Computed values

atomic boron adsorbed as a layer on Ir(100), in-plane cell area 1.19 nm² by RPBE//rev-vdW-DF2 (remark: the surface itself rearranges) => E_f per adsorbate at 15.9 nm⁻² (average, referenced to BH3(g) and H2(g)) -1.57 eV, E_f per adsorbate at 20.1 nm⁻² (average, referenced to BH3(g) and H2(g)) -1.47 eV, E_f per adsorbate at 23.5 nm⁻² (average, referenced to BH3(g) and H2(g)) -1.08 eV
diamond(100)-(2×1), with one H on each dimer atom, after replacing 11.9 H per nm² by Br, reaction H(surface) + 1/2 Br2(g) → Br(surface) + 1/2 H2(g), 1.01 nm² cell by HSE06//r2SCAN+rVV10 (remark: r2SCAN+rVV10 missed its lab check on metals; a rebuilt layer, which a real surface needn't reach) => ΔEr averaged over coverage from 0 to this value 1.65 eV
O vacancy with 2 N in place of 2 O beside it near the interface of amorphous SiO2 on β-Ga2O3(-201), distance into β-Ga2O3 from interface 1: 1.0 Å by HSE06 (remark: one site in one model; the defect moves or rebonds away from this site) => net magnetic moment (spin only) in charge state +2 2 μ_B, Hirshfeld spin on the main spin-bearing atom, N, q = +2 0.79 μ_B
Ru(CH2CHCHCH2)(CO)3(ads) → Ru(CH2CHCHCH)(CO)3(ads) + H(ads) on Ru(0001) at a CO precoverage of 7.5 nm⁻², in-plane cell area 1.59 nm² by harmonic transition-state theory on optB88-vdW//rev-vdW-DF2 (remark: the same calculation in rev-vdW-DF2 missed its lab check on clean surfaces' barriers; may be too fast, as any rise to the separated fragments isn't counted) => log10 k_fwd (s⁻¹) at 200 °C 4.8, log10 k_fwd (s⁻¹) at 300 °C 6.3, log10 k_fwd (s⁻¹) at 400 °C 7.4, log10 of the probability of reaction per impinging gas molecule at 300 °C, provided the layer does not block it 0.0
elementary step CH2C(C)CH2* → CH2C(C)CH* + H* at the Al/Ru-terminated (110) surface of RuAl by RPBE//rev-vdW-DF2 => transition-state energy relative to the adsorbed reactant 0.75 eV
substitutional Zn at the Si site 1.6 Å below the Ni/Si-terminated NiSi(010) surface, indexed with b < a < c by RPBE on rescaled rev-vdW-DF2 geometries (remark: the same calculation in rev-vdW-DF2 missed its lab check on pure metals) => substitutional formation energy E_form (Zn supplied by solid zinc, Si removed to solid silicon) 0.82 eV, segregation energy relative to the equivalent site 5.0 Å below the surface (negative if this site is favored) 0.14 eV
fluorinated m-ZrO2(-111) with 18.0 F/nm², ligand transfer F* + Al(C2H5)3 → C2H5* + AlF(C2H5)2, which hands C2H5 to a top Zr atom (originally bonded to 5 F and 3 O), surface area of 1.33 nm² per cell by rev-vdW-DF2//r2SCAN+rVV10 (remark: not checked against measurements; the starting site has a lower form; the surface is metastable, as it has a lower form) => initial-state adsorption energy E_ads (negative values indicate binding) -0.74 eV, ΔEr from isolated reactants to desorbed products 0.09 eV, ΔE from separated reactants to adsorbed products, prior to desorption -1.20 eV, E_des(product) 1.30 eV
Cl/GaN(10-10) with 8.1 Cl atoms nm⁻² adsorbed on the originally clean surface, reaction 1/2 Cl2(g) → Cl(surface), surface area of 0.99 nm² per cell by HSE06//r2SCAN+rVV10 (remark: not checked against measurements; a rebuilt layer, which a real surface needn't reach) => ΔEr averaged over coverage from 0 to this value -1.43 eV, mean differential reaction energy over the coverage step from 6.1 per nm² to this coverage -1.61 eV
Si_Ga near the interface of the Si3N4-capped polar faces of GaN, 4.0 Å into the GaN from interface 2, the N face, (000-1), of GaN against Si3N4, at a site bonded to 4 N, Fermi level at the VBM of GaN, against Si and α-Ga by r²SCAN (remark: one site in one model; not checked against measurements) => defect formation energy in charge state +1 -2.73 eV
CoSi2 [Fm-3m], single additional B atom, occupying a Co site after displacing its Co atom by RPBE + defect scattering theory (remark: not checked against measurements; less reliable, as a host atom has left its site; probably only metastable against splitting into two defects) => dilute-limit defect resistivity per at.% 17.8 μΩ cm per at.%
fcc Cu Σ27 (115)[1-10] STGB with Ni, solute coverage 1.0 atoms/nm² by GGA-PBEsol (remark: the same calculation in r2SCAN missed its lab check; may depend on the cell's size; the solute's site lies off the boundary plane) => solute segregation energy from its most stable site in bulk Cu to the most favourable segregation site (negative for exothermic segregation) -0.02 eV
sandwich of non-crystalline SiO2 between TiN(001) slabs (oxygen content raised by 1.7 atoms per nm²), added O atom (bonded to 1 Si at 1.58 Å and 1 Ti at 1.84 Å with an angle of 134°; 1.8 Å into the amorphous SiO2 from the electrode's outer plane) at interstitial O (1.8 Å into the amorphous SiO2 from the electrode's outer plane) in a stack by r2SCAN ΔSCF (remark: atoms' shifts narrowly missed their lab check; one small model of the interface; the shift's zero is unsure by a few tenths of an eV) => O 1s CLS vs. the mean BE 3–5.5 Å from the metal in defect-free a-SiO2 -2.18 eV
one added water molecule, intact or split into two hydroxyls, in amorphous In-Ga oxide (In:Ga = 1:5) by HSE06 (remark: a learned potential made the glass; not checked against measurements, and a related check on crystals missed) => standard deviation over sites beside voids of the energy as two hydroxyls minus that as the intact molecule 0.26 eV
single In adatom on uncoated TiC(100) by transition-state theory on RPBE with r2SCAN+rVV10's prefactor (remark: the same calculation in r2SCAN+rVV10 missed its lab check on barriers) => jump rate per path along the easiest diffusion direction at 25 °C 2e+09 s⁻¹, jump rate per path along the easiest diffusion direction at 100 °C 6.4e+09 s⁻¹, jump rate per path along the easiest diffusion direction at 250 °C 2.4e+10 s⁻¹
diamond cubic Si [Fd-3m], Au on Si's site next to Bi on Si's site, in its lowest form at each charge by HSE06 (remark: the spin is unsure) => Fermi level above EV at which the stable charge state changes between 0 and -1, for a hydrostatic volume change of -1.5% 0.742 eV, Fermi level above EV at which the stable charge state changes between 0 and -1, for a hydrostatic volume change of +1.5% 0.731 eV, defect level (0/-1) above Ev with -2% biaxial strain in the (001) plane, in the energetically preferred orientation 0.735 eV, defect level (0/-1) above Ev with +2% biaxial strain in the (001) plane, in the energetically preferred orientation 0.690 eV, (0/-1) charge transition level above the VBM at -1% strain under uniaxial stress along [110], most favorable defect orientation 0.727 eV, (0/-1) charge transition level above the VBM at +1% strain under uniaxial stress along [110], most favorable defect orientation 0.726 eV
GaAs [F-43m], Sb on As's site at the Ga core of the Lomer edge dislocation, Burgers vector 1/2⟨110⟩, line along ⟨110⟩, glide plane (001), core structure: 5/7 ring, one defect per 16.0 Å of line by r²SCAN (remark: this method missed its lab check in Si; the clean dislocation would itself be charged; the crystal between the cell's cores is strongly sheared) => binding energy to the dislocation in charge state 0 (positive = attractive) 0.76 eV
hydroxylated α-cristobalite SiO2(101) (single silanols, 4.9 OH/nm²), band of the O-H stretch of hydrogen-bonded OH bonded to Si (one mode per cell) at the reacting site after the step O-MoCl3(OH)* + H2O → O-MoCl2(OH)2* + HCl (earlier: MoCl5 binds at O-H and loses Cl as HCl, then H2O replaces the grafted group's Cl with OH, releasing HCl), in-plane cell area of 1.6 nm² by GGA-PBEsol (remark: such values missed their lab check in r2SCAN+rVV10; the product may have lower forms) => harmonic vibrational frequency 3315 1/cm
reaction AlCpI* → Al(Cp)* + I* on Al-terminated Ni2Al3(10-11) by harmonic transition-state theory on rev-vdW-DF2 (remark: this method missed its lab check on barriers) => log10 k_fwd (s⁻¹) at 200 °C 11.1, log10 k_fwd (s⁻¹) at 300 °C 11.3, log10 k_fwd (s⁻¹) at 400 °C 11.5, log10 of the backward rate constant in site⁻¹ s⁻¹ at 300 °C and unit coverages 8.3
beta-Ga2O3 (010) (clean surface), N atom (in C6H16NSi; bonded to 2 C and Si, and to Ga of the surface) of reacted SiH3(NiPr2) (split into C6H16NSi (on Ga and O) and H (on Ga)), adsorption density 0.73 nm⁻² by HSE06 ΔSCF on r2SCAN+rVV10 geometries (remark: its lab check passed, but had no case like this; the surface is metastable, as it has a lower form; other products may be lower) => binding energy Eb of the nitrogen 1s level with respect to the vacuum level of the surface without adsorbates (calibrated to one measured line) 404.58 eV
zincblende BN, pair made of a vacant B site and a C-for-B substitution, charge -1, spin 1/2, about Cs symmetry, nucleus: B with 4 N at 1.51 to 1.59 Å, 1.51 Å from the atom with the most spin by HSE06 (remark: in a test radical the isotropic part was over 25% off the all-electron value) => smallest-magnitude ¹¹B A-tensor principal component -13.9 MHz, intermediate-magnitude principal value of the ¹¹B hyperfine tensor -21.9 MHz, ¹¹B hyperfine tensor eigenvalue of largest magnitude -22.6 MHz, core polarisation term of the ¹¹B isotropic HFCC 2.22 MHz
AlH3I* + Cu* → AlH2I* + CuH* on θ-CuAl2(101) with mixed Al/Cu termination by rev-vdW-DF2 (remark: this method puts whole depositions too far uphill) => reaction energy for separately adsorbed reactants and products -0.15 eV
amorphous oxide of Ga and Zn in the atomic ratio 2:1, Zn atom (neighbours O at 1.91, 1.94, 1.98 and 2.02 Å; nearest metal Zn at 2.94 Å; 4.19 Å from the defect) at an O vacancy (charge +1; the missing O was bonded to 2 Ga and 2 Zn; nearest metals Zn at 1.8 Å, Zn at 1.8 Å, Ga at 2.1 Å, Ga at 2.4 Å and Ga at 3.5 Å) by HSE06 on r2SCAN geometries (remark: a learned potential made the glass; this form is never the stable one in HSE06) => spin-up minus spin-down s-electron count in the atomic PAW sphere 0.006 electrons, atomic p spin population (PAW sphere) 0.004 electrons, local d spin magnetization in the PAW sphere 0.000 electrons
Pt(111) (clean surface), N atom (in NH; bonded to H, and to 3 Pt of the surface) of the adsorbed product of the step NH2* → NH* + H* (earlier: NH2 is adsorbed alone), adsorption density 0.94 nm⁻² by RPBE ΔSCF on r2SCAN+rVV10 geometries (remark: the program warned about the relaxation's electronic state; the product may have lower forms) => N 1s core-level binding energy (CLBE, Fermi-level reference, aligned to one measured peak) 398.14 eV
Ti5Si3 [P63/mcm], V_Si–Br complex, Br with 9 Ti and 2 Si neighbors by PBEsol on rescaled r2SCAN geometries (remark: not checked against measurements) => binding energy of interstitial bromine to the vacancy excluding ZPE (positive for attraction) 1.94 eV, Br–vacancy binding energy (relative to interstitial Br, positive for attraction, with r2SCAN ZPE correction) 1.95 eV